DFT results

At the r2SCAN level, N at the fcc Cu Σ27(115)[1-10] symmetric tilt grain boundary (1.00 nm² per solute atom) (remark: only its sign was checked against measurements) shows a solute-induced change in the work of separation per solute atom in the Rice-Wang model, lowest-energy site on either fracture surface (negative = embrittling) of -0.97 eV and a ΔW_sep (solute at its lowest-energy fracture-surface site) of -0.16 J m⁻².